First-principles data

DFT (r2SCAN) predicts that KInP2S7 (#5) has a number of electrons in occupied 3p states per K atom of 6.0, a band center ε_3p − E_VBM of occupied K states of -13.15 eV, a number of electrons in occupied 5s states per In atom of 0.9, a band center ε_5s − E_VBM of occupied In states of -5.93 eV, a number of electrons in occupied 5p states per In atom of 1.5 and a number of electrons in occupied 3p states per P atom of 2.8.
DFT (r2SCAN) gives Y2HfO5 (#14) a number of electrons in occupied 4d states per Y atom of 1.2, a band center ε_4d − E_VBM of occupied Y states of -2.36 eV, a number of electrons in occupied 5d states per Hf atom of 1.8, a band center ε_5d − E_VBM of occupied Hf states of -3.07 eV, a number of electrons in occupied 2p states per O atom of 4.9 and a band center ε_2p − E_VBM of occupied O states of -1.87 eV.
r2SCAN+U gives SnV2WO8 (#65) a number of electrons in occupied 5s states per Sn atom of 0.6, a band center ε_5s − E_VBM of occupied Sn states of -8.19 eV, a number of electrons in occupied 5p states per Sn atom of 0.8, a band center ε_5p − E_VBM of occupied Sn states of -5.98 eV, a number of electrons in occupied 3d states per V atom of 3.0 and a band center ε_3d − E_VBM of occupied V states of -2.35 eV.
DFT (r2SCAN) gives La12CuIn3 (#123) a number of electrons in occupied 5d states per La atom of 2.3, an E_F-referenced center of mass of the occupied La 5d partial DOS of -1.02 eV, a number of electrons in occupied 4f states per La atom of 0.1, an E_F-referenced center of mass of the occupied La 4f partial DOS of -0.75 eV, a number of electrons in occupied 3d states per Cu atom of 9.7 and an E_F-referenced center of mass of the occupied Cu 3d partial DOS of -2.43 eV.
DFT (r2SCAN) predicts that HfTiAsP (#164) has a number of electrons in occupied 5d states per Hf atom of 3.2, a number of electrons in occupied 3d states per Ti atom of 3.0, an E_F-referenced center of mass of the occupied Ti 3d partial DOS of -2.54 eV, a number of electrons in occupied 4s states per As atom of 1.5, an E_F-referenced center of mass of the occupied As 4s partial DOS of -11.47 eV and a number of electrons in occupied 4p states per As atom of 3.8.
r2SCAN+rVV10 predicts that Ba2CdBiP (#11) has a number of electrons in occupied 5p states per Ba atom of 6.0, a band center ε_5p − E_VBM of occupied Ba states of -13.60 eV, a number of electrons in occupied 4d states per Cd atom of 10, a band center ε_4d − E_VBM of occupied Cd states of -9.03 eV, a number of electrons in occupied 6s states per Bi atom of 1.9 and a band center ε_6s − E_VBM of occupied Bi states of -10.42 eV.
DFT (r2SCAN) predicts that Nb12AuGa3 (Pmmm) has a number of electrons in occupied 4d states per Nb atom of 4.3, an E_F-referenced center of mass of the occupied Nb 4d partial DOS of -1.94 eV, a number of electrons in occupied 5d states per Au atom of 9.3, an E_F-referenced center of mass of the occupied Au 5d partial DOS of -5.90 eV, a number of electrons in occupied 4s states per Ga atom of 1.0 and an E_F-referenced center of mass of the occupied Ga 4s partial DOS of -7.09 eV.
DFT (r2SCAN) gives Y2HfCu4Ge4 (#71) a number of electrons in occupied 4d states per Y atom of 2.3, an E_F-referenced center of mass of the occupied Y 4d partial DOS of -3.10 eV, a number of electrons in occupied 5d states per Hf atom of 3.0, an E_F-referenced center of mass of the occupied Hf 5d partial DOS of -2.65 eV, a number of electrons in occupied 3d states per Cu atom of 9.7 and an E_F-referenced center of mass of the occupied Cu 3d partial DOS of -3.66 eV.
DFT (r2SCAN) predicts that CaSc2Pd4Ge4 (#71) has a number of electrons in occupied 3d states per Sc atom of 1.8, an E_F-referenced center of mass of the occupied Sc 3d partial DOS of -2.18 eV, a number of electrons in occupied 4d states per Pd atom of 9.3, an E_F-referenced center of mass of the occupied Pd 4d partial DOS of -3.65 eV, a number of electrons in occupied 4s states per Ge atom of 1.4 and an E_F-referenced center of mass of the occupied Ge 4s partial DOS of -9.04 eV.
r2SCAN+rVV10 predicts that La4GaSbN (#63) has a number of electrons in occupied 2p states per N atom of 3.9 and an E_F-referenced center of mass of the occupied N 2p partial DOS of -3.18 eV.
DFT (r2SCAN) gives Sc3Rh2Ga (#123) a number of electrons in occupied 4p states per Ga atom of 2.5 and an E_F-referenced center of mass of the occupied Ga 4p partial DOS of -2.57 eV.
DFT (r2SCAN) gives BaAgB9O15 (R3c) a number of electrons in occupied 4d states per Ag atom of 9.9, a band center ε_4d − E_VBM of occupied Ag states of -0.73 eV, a number of electrons in occupied 5p states per Ba atom of 6.0, a band center ε_5p − E_VBM of occupied Ba states of -10.97 eV, a number of electrons in occupied 2p states per B atom of 1.1 and a band center ε_2p − E_VBM of occupied B states of -5.70 eV.
DFT (r2SCAN) predicts that TaNi14Cu (#123) has a number of electrons in occupied 5d states per Ta atom of 4.2, an E_F-referenced center of mass of the occupied Ta 5d partial DOS of -3.65 eV, a number of electrons in occupied 3d states per Ni atom of 8.8, an E_F-referenced center of mass of the occupied Ni 3d partial DOS of -2.20 eV, a number of electrons in occupied 3d states per Cu atom of 9.7 and an E_F-referenced center of mass of the occupied Cu 3d partial DOS of -2.81 eV.
DFT (r2SCAN) gives MnPd3Ag2 (Cmmm) a number of electrons in occupied 3d states per Mn atom of 5.4, an E_F-referenced center of mass of the occupied Mn 3d partial DOS of -3.11 eV, a number of electrons in occupied 4d states per Pd atom of 9.5, an E_F-referenced center of mass of the occupied Pd 4d partial DOS of -2.38 eV, a number of electrons in occupied 4d states per Ag atom of 9.8 and an E_F-referenced center of mass of the occupied Ag 4d partial DOS of -4.40 eV.
r2SCAN+U gives Rb3CeY2O6 (#12) a number of electrons in occupied 4p states per Rb atom of 5.9, a band center ε_4p − E_VBM of occupied Rb states of -13.00 eV, a number of electrons in occupied 5d states per Ce atom of 1.2, a band center ε_5d − E_VBM of occupied Ce states of -4.55 eV, a number of electrons in occupied 4f states per Ce atom of 1.2 and a band center ε_4f − E_VBM of occupied Ce states of -0.44 eV.
DFT (r2SCAN) predicts that HfZrGa2 (#38) has a number of electrons in occupied 5d states per Hf atom of 3.0, an E_F-referenced center of mass of the occupied Hf 5d partial DOS of -1.73 eV, a number of electrons in occupied 4d states per Zr atom of 3.0, an E_F-referenced center of mass of the occupied Zr 4d partial DOS of -1.64 eV, a number of electrons in occupied 4s states per Ga atom of 1.0 and an E_F-referenced center of mass of the occupied Ga 4s partial DOS of -6.76 eV.
r2SCAN+U+rVV10 gives NiMn2I6 (#12) a number of electrons in occupied 3d states per Ni atom of 8.4, a band center ε_3d − E_VBM of occupied Ni states of -4.03 eV, a number of electrons in occupied 3d states per Mn atom of 5.2, a band center ε_3d − E_VBM of occupied Mn states of -4.00 eV, a number of electrons in occupied 5p states per I atom of 5.5 and a band center ε_5p − E_VBM of occupied I states of -2.19 eV.
DFT (r2SCAN) gives Mo5B2As (#140) a number of electrons in occupied 4p states per As atom of 3.4 and an E_F-referenced center of mass of the occupied As 4p partial DOS of -5.71 eV.
DFT (r2SCAN) predicts that Na2ZnS2 (#72) has a number of electrons in occupied 3d states per Zn atom of 10, a band center ε_3d − E_VBM of occupied Zn states of -5.92 eV, a number of electrons in occupied 3p states per S atom of 5.3 and a band center ε_3p − E_VBM of occupied S states of -1.53 eV.
DFT (r2SCAN) gives Y3IrPt2Zn3 (P-62m) a number of electrons in occupied 4d states per Y atom of 2.2, an E_F-referenced center of mass of the occupied Y 4d partial DOS of -2.89 eV, a number of electrons in occupied 5d states per Ir atom of 8.5, an E_F-referenced center of mass of the occupied Ir 5d partial DOS of -2.49 eV, a number of electrons in occupied 5d states per Pt atom of 9.1 and an E_F-referenced center of mass of the occupied Pt 5d partial DOS of -3.63 eV.
r2SCAN+U predicts that CsFeO2 (#61) has a number of electrons in occupied 5p states per Cs atom of 5.9, a band center ε_5p − E_VBM of occupied Cs states of -7.55 eV, a number of electrons in occupied 3d states per Fe atom of 5.8, a band center ε_3d − E_VBM of occupied Fe states of -4.38 eV, a number of electrons in occupied 2p states per O atom of 5.2 and a band center ε_2p − E_VBM of occupied O states of -1.84 eV.
r2SCAN+U gives FeInF6 (#163) a number of electrons in occupied 2p states per F atom of 5.7 and a band center ε_2p − E_VBM of occupied F states of -1.84 eV.
r2SCAN+U predicts that Ba2HoCu3O6 (#123) has a number of electrons in occupied 2p states per O atom of 5.2 and a band center ε_2p − E_VBM of occupied O states of -2.70 eV.
r2SCAN+rVV10 predicts that C15H15Hf (#176) has a number of electrons in occupied 5d states per Hf atom of 2.5, a band center ε_5d − E_VBM of occupied Hf states of -2.60 eV, a number of electrons in occupied 2p states per C atom of 3.1, a band center ε_2p − E_VBM of occupied C states of -6.42 eV, a number of electrons in occupied 1s states per H atom of 0.7 and a band center ε_1s − E_VBM of occupied H states of -7.79 eV.
DFT (r2SCAN) predicts that YAu2Zn (#62) has a number of electrons in occupied 4d states per Y atom of 2.3, an E_F-referenced center of mass of the occupied Y 4d partial DOS of -2.85 eV, a number of electrons in occupied 5d states per Au atom of 9.7, an E_F-referenced center of mass of the occupied Au 5d partial DOS of -5.02 eV, a number of electrons in occupied 3d states per Zn atom of 10 and an E_F-referenced center of mass of the occupied Zn 3d partial DOS of -7.57 eV.
DFT (r2SCAN) predicts that La3CuGa3 (#12) has a number of electrons in occupied 5d states per La atom of 2.1, an E_F-referenced center of mass of the occupied La 5d partial DOS of -1.71 eV, a number of electrons in occupied 4f states per La atom of 0.1, an E_F-referenced center of mass of the occupied La 4f partial DOS of -1.10 eV, a number of electrons in occupied 3d states per Cu atom of 9.7 and an E_F-referenced center of mass of the occupied Cu 3d partial DOS of -2.95 eV.
DFT (r2SCAN) predicts that Co6ZnGa5 (Cmmm) has a number of electrons in occupied 4p states per Ga atom of 2.5 and an E_F-referenced center of mass of the occupied Ga 4p partial DOS of -4.54 eV.
DFT (r2SCAN) gives La2Ni4Zn5 (#69) a number of electrons in occupied 5d states per La atom of 2.8, an E_F-referenced center of mass of the occupied La 5d partial DOS of -2.30 eV, a number of electrons in occupied 4f states per La atom of 0.2, an E_F-referenced center of mass of the occupied La 4f partial DOS of -1.63 eV, a number of electrons in occupied 3d states per Ni atom of 9.0 and an E_F-referenced center of mass of the occupied Ni 3d partial DOS of -1.57 eV.
DFT (r2SCAN) predicts that Hf4Zn2CN (#164) has a number of electrons in occupied 5d states per Hf atom of 3.0, an E_F-referenced center of mass of the occupied Hf 5d partial DOS of -2.61 eV, a number of electrons in occupied 3d states per Zn atom of 9.9, an E_F-referenced center of mass of the occupied Zn 3d partial DOS of -6.92 eV, a number of electrons in occupied 2p states per C atom of 3.4 and an E_F-referenced center of mass of the occupied C 2p partial DOS of -3.48 eV.
DFT (r2SCAN) predicts that V4CuAlC2 (P-6m2) has a number of electrons in occupied 2p states per C atom of 3.3 and an E_F-referenced center of mass of the occupied C 2p partial DOS of -4.70 eV.
r2SCAN+rVV10 gives C17H16HgO2S2 (#4) a number of electrons in occupied 2p states per O atom of 4.4, a band center ε_2p − E_VBM of occupied O states of -4.06 eV, a number of electrons in occupied 3p states per S atom of 4.1 and a band center ε_3p − E_VBM of occupied S states of -2.68 eV.
DFT (r2SCAN) gives TiRh3Ga2 (#123) a number of electrons in occupied 4p states per Ga atom of 2.1 and an E_F-referenced center of mass of the occupied Ga 4p partial DOS of -4.54 eV.